[HSE06] Cu2ZrTe2Se (40-1) (C2/m, monoclinic), outermost layer Te, subsurface Cu and Te, from the bulk band edges: conduction band minimum below the vacuum level = 4.19 eV
[HSE06] Mg2Mo3O8 (P63mc), (10-10) surface, ending in half a plane of O over O, from the bulk band edges: conduction band minimum below the vacuum level = 4.15 eV
[HSE06] Cs3(B12H12)Cl (01-12) (R-3m, rhombohedral), outermost layer half a layer of Cs2H4, subsurface H, from the bulk band edges: conduction band minimum below the vacuum level = 0.04 eV
[HSE06] melilite-type Ba2FeGe2O7 (110), outermost layer GeO, subsurface 2 O, from the bulk band edges: conduction band minimum below the vacuum level = 2.37 eV
[r2SCAN+U] alpha-NiMoO4 (C2/m), (001) surface, ending in O (out of 3 O) over Mo, from the bulk band edges: conduction band minimum below the vacuum level = 5.04 eV
[r2SCAN+rVV10] Ca2Bi (110) (I4/mmm, tetragonal), outermost layer half a layer of Ca, subsurface CaBi, from the bulk band edges: conduction band minimum below the vacuum level = 2.24 eV
[HSE06] sulvanite-type copper vanadium telluride (110), outermost layer half a layer of Cu2Te2, subsurface CuVTe2, from the bulk band edges: conduction band minimum below the vacuum level = 3.59 eV
[r2SCAN+rVV10] MgCd4S5 (I-4), (110) surface, ending in half a plane of S over Cd, S and Cd, from the bulk band edges: conduction band minimum below the vacuum level = 5.01 eV
[r2SCAN] TlZnPO4 (thallium zinc phosphate) (P21, monoclinic), (100) surface plane, outermost layer Tl, subsurface O, from the bulk band edges: conduction band minimum below the vacuum level = 2.30 eV
[HSE06] C5H6N3NaO7 (100) (P21/m, monoclinic), outermost layer 2 H, subsurface H2O4, from the bulk band edges: conduction band minimum below the vacuum level = 3.50 eV
[HSE06] ZnMo2O7 (P21), (101) surface, ending in O over O and Mo, from the bulk band edges: conduction band minimum below the vacuum level = 5.06 eV
[r2SCAN+rVV10] NiC6N2H4Br2 (010) (Pmc21, orthorhombic), outermost layer H (out of HBr), subsurface C (out of 3 C), H, H, 2 C (out of 3 C), Br (out of HBr) and CN, from the bulk band edges: conduction band minimum below the vacuum level = 2.82 eV
[HSE06] Mn2Si(P2O7)2 (C2/c), (100) surface, ending in Mn over O, from the bulk band edges: conduction band minimum below the vacuum level = 1.18 eV
[r2SCAN] ZnGaON (010) (Pmc21, orthorhombic), outermost layer O, subsurface Ga, from the bulk band edges: conduction band minimum below the vacuum level = 4.21 eV
[r2SCAN] GaSbO4 (gallium antimonate) (Cmmm, orthorhombic), (010) surface plane, outermost layer O, subsurface GaSbO2, from the bulk band edges: conduction band minimum below the vacuum level = 6.25 eV
[HSE06] Nb2O5 (P1), (010) surface, ending in O (out of NbO) over Nb (out of NbO2), 2 O (out of NbO2), Nb (out of NbO) and 2 O, from the bulk band edges: conduction band minimum below the vacuum level = 3.89 eV; vs observed: Nb2O5 (phase not stated): electron affinity 4.25 eV (from conduction band minimum versus vacuum)